First-principles data

r2SCAN meta-GGA gives Pr2Ti2O7 (space group P21) an elastic stiffness constant C11 of 311 GPa, an elastic stiffness constant C12 of 149 GPa, an elastic stiffness constant C13 of 111 GPa, an elastic stiffness constant C22 of 267 GPa, an elastic stiffness constant C23 of 80.5 GPa and an elastic stiffness constant C33 of 198 GPa.

r2SCAN meta-GGA gives PtNiMg2 (space group I4/mmm) an elastic stiffness constant C11 of 188 GPa, an elastic stiffness constant C12 of 64.3 GPa, an elastic stiffness constant C13 of 105 GPa, an elastic stiffness constant C33 of 136 GPa, an elastic stiffness constant C44 of 88.0 GPa and an elastic stiffness constant C66 of 61.4 GPa.

r2SCAN meta-GGA predicts that Rh5FeSc2B2 (space group P4/mbm) has an elastic stiffness constant C11 of 342 GPa, an elastic stiffness constant C12 of 140 GPa, an elastic stiffness constant C13 of 157 GPa, an elastic stiffness constant C33 of 330 GPa, an elastic stiffness constant C44 of 107 GPa and an elastic stiffness constant C66 of 117 GPa.

r2SCAN+U gives CaVP2O7 (space group P-1) an elastic stiffness constant C44 of 38.4 GPa, an elastic stiffness constant C55 of 55.3 GPa, an elastic stiffness constant C66 of 43.9 GPa, an elastic stiffness constant C14 of 1.4 GPa, an elastic stiffness constant C15 of -13.0 GPa and an elastic stiffness constant C16 of -11.3 GPa.

r2SCAN meta-GGA predicts that Mo2Ce2C3 (space group C2/m) has an elastic stiffness constant C46 of -10.2 GPa.

r2SCAN+rVV10 gives C22H28N2O4 (space group P-1) an elastic stiffness constant C24 of 2.3 GPa, an elastic stiffness constant C25 of 0.2 GPa, an elastic stiffness constant C26 of -3.0 GPa, an elastic stiffness constant C34 of -0.3 GPa, an elastic stiffness constant C35 of -0.7 GPa and an elastic stiffness constant C36 of 0.6 GPa.

r2SCAN meta-GGA predicts that Ni2NbSi2 (space group I4/mmm) has an elastic stiffness constant C11 of 294 GPa, an elastic stiffness constant C12 of 158 GPa, an elastic stiffness constant C13 of 160 GPa, an elastic stiffness constant C33 of 336 GPa, an elastic stiffness constant C44 of 93.4 GPa and an elastic stiffness constant C66 of 135 GPa.

r2SCAN meta-GGA gives SmBCO (Cu3SmBa2O7) an elastic stiffness constant C11 of 231 GPa, an elastic stiffness constant C12 of 122 GPa, an elastic stiffness constant C13 of 70.3 GPa, an elastic stiffness constant C22 of 259 GPa, an elastic stiffness constant C23 of 67.0 GPa and an elastic stiffness constant C33 of 170 GPa.

r2SCAN meta-GGA predicts that Sn2PtLa2 (space group C2/m) has an elastic stiffness constant C46 of 2.0 GPa.

r2SCAN+rVV10 gives C6H8O4Zn (space group P-1) an elastic stiffness constant C45 of 1.7 GPa, an elastic stiffness constant C46 of -5.3 GPa and an elastic stiffness constant C56 of 2.6 GPa.

r2SCAN+rVV10 gives C8H8HoNO9 (space group P-1) an elastic stiffness constant C11 of 44.1 GPa, an elastic stiffness constant C12 of 15.6 GPa, an elastic stiffness constant C13 of 22.2 GPa, an elastic stiffness constant C22 of 63.1 GPa, an elastic stiffness constant C23 of 37.6 GPa and an elastic stiffness constant C33 of 88.6 GPa.

r2SCAN+U+rVV10 gives VO(SeO3)·H2O (space group P-1) an elastic stiffness constant C11 of 72.6 GPa, an elastic stiffness constant C12 of 25.7 GPa, an elastic stiffness constant C13 of 18.3 GPa, an elastic stiffness constant C22 of 141 GPa, an elastic stiffness constant C23 of 18.7 GPa and an elastic stiffness constant C33 of 161 GPa.